Computed values

α-cristobalite SiO2(101) surface with 4.9 single silanol groups per nm², N atom (in C8H23HfN4; bonded to H, N and Hf; accepting an H bond from O) of the adsorbed product of the step O-Hf(NEtMe)3* + Me2NNH2 → O-Hf(NEtMe)2(NHNMe2)* + HNEtMe (earlier: Hf(NEtMe)4 binds at O-H and loses NEtMe as HNEtMe), 0.61 nm⁻² coverage by HSE06 ΔSCF on r2SCAN+rVV10 geometries (remark: not checked against measurements; the product may have lower forms) -> core-level N 1s binding-energy shift (relative to N bonded to 2 H and N in gaseous Me2NNH2) -1.82 eV
polar orthorhombic (Pca21) ZrO2 with Zn on 6.25% of the cation sites and compensating vacancies on 3.12% of the O sites, unstressed, one Zr30Zn2O62 SQS, uniform polarization inversion, polar → tetragonal → reversed polar by PBEsol (remark: the same calculation in r2SCAN+rVV10 missed its lab check; real films switch at far lower fields) -> intrinsic coercive field from the maximum slope of the switching path, forward 6.0 MV/cm, intrinsic coercive field from the maximum slope of the switching path, backward 7.7 MV/cm
gas-phase dissociative ionization e⁻ + Hdmamp → CH2NMe2 + (CH3)2COH⁺ + 2 e⁻, parent molecule: 1-dimethylamino-2-methyl-2-propanol by B2GP-PLYP-D3(BJ)//ωB97X-D3(BJ) (remark: this method's mean absolute error is over its lab check's limit) -> thermodynamic threshold energy at 0 K 9.24 eV
Au cluster with 5 atoms on Ta(110), adsorbed without reacting with the surface by PBEsol (remark: the same calculation in r2SCAN+rVV10 missed its lab check) -> energy of the heaped or upright form less the flat-lying form 1.58 eV
free-standing HfO2 slab (parent phase: polar orthorhombic Pca21, orientation: (001), cation layers: 6), polar axis c, 1×2 cell, with 2 × (OH⁻ added on the positive face and H⁺ added on the negative face), doped with 1 Nb for Hf and 1 N for O per 52 Å² cell, dopants in the outermost cation layer at the polarization's negative face by r2SCAN+rVV10 (remark: not checked against measurements) -> d_min(Nb–N) 4.69 Å, mean bond-vector change far from the dopant atoms 0.01 Å
amorphous Si3N4 with surface densities of 4.3 NH2 and 4.3 NH per nm², (cyclopentadienyl)tris(dimethylamido)hafnium adsorbed on a full inhibitor layer of butylamine (bound by BuNH2 → C4H11N*; 1.7 per nm²), slab cell with a surface area of 1.16 nm² by transition-state theory on optB88-vdW//r2SCAN+rVV10 (remark: not checked against measurements; one patch of a glass that a learned potential made; the slab has a lower form; with estimated vibrations) -> Arrhenius activation energy of molecular desorption at 250 °C 1.23 eV, log10 of the rate constant for non-dissociative desorption in s⁻¹ at 150 °C 4.4, log10 of the rate constant for non-dissociative desorption in s⁻¹ at 250 °C 7.2, log10 of the rate constant for non-dissociative desorption in s⁻¹ at 350 °C 9.1
NH2NH* → NHNH* + H* on Mo(111) by optB88-vdW//rev-vdW-DF2 (remark: not checked against measurements) -> reaction energy for separately adsorbed reactants and products -0.17 eV
amorphous In-Ga-Zn oxide (In:Ga:Zn = 4:2:3), O atom (bonded to 2 In and 1 Ga; 2.69 Å from the defect) at an O vacancy holding two H (charge 0; as two H on metals; the missing O was bonded to 3 In; nearest metals In at 1.9 Å, In at 2.2 Å, In at 2.3 Å, Zn at 2.9 Å and Zn at 3.2 Å) by r2SCAN (remark: not checked against measurements; a learned potential made the glass; with the core hole its sign may differ) -> O 1s binding energy shift in the initial-state approximation, relative to the O mean in the pristine film -0.30 eV, initial-state O 1s core-level shift (CLS) from the same atom's binding energy in the pristine structure -0.28 eV
O-deficient site (V_O) with added N close to the a-Al2O3/a-InGaZnO4 interface, z = 6.4 Å into amorphous InGaZnO4, with z = 0 at interface 1 by HSE06 (remark: one site in one model; this method missed its lab check) -> one third of the trace of the 14N hyperfine tensor A, atom with the most spin, charge state 0 22.5 MHz
antipolar orthorhombic (Pbca) Hf0.5Zr0.5O2 with Ga on 12.5% of the cation sites and Nb on 12.5% of the cation sites, stress-free, one quasi-random Hf12Zr12Ga4Nb4O64 cell by r2SCAN (remark: not checked against measurements) -> ΔE relative to the polar Pca2_1 phase 26.7 meV per formula unit
zinc-blende Ge0.5Si0.5, substitutional Zr impurity at the Ge site (ZrGe), modeled as ordered, 1 x 10^20 uncharged defects per cm^3, with off-centering of the zirconium atom, within the RTA at 300 K by HSE06 (partly with r2SCAN force constants) + T-matrix and Boltzmann transport (remark: the same calculation in r2SCAN missed its lab check; from a small supercell, whose images affect the defect strongly; the real, disordered material conducts heat much less well) -> phonon frequency at 50% thermal conductivity accumulation 1.3 THz, phonon mean free path (MFP) at which cumulative κ reaches 50% of the total 880 nm
interstitial H near the Si0.5Ge0.5/Si(001) interface, with the Si0.5Ge0.5 pseudomorphic, 4.1 Å into the Si from interface 1, bonded to 2 Si at charge +1, bonded to 1 Si at charge -1 by HSE06 (remark: one site in one model; this method missed its lab check) -> energy of the +1/-1 transition level relative to the valence-band edge of Si0.5Ge0.5 0.27 eV, EC − Et (+1/-1, Si0.5Ge0.5) 0.47 eV, thermodynamic transition level ε(+1/-1) relative to the Si valence band maximum 0.78 eV, Ec − E(+1/-1), Si 0.35 eV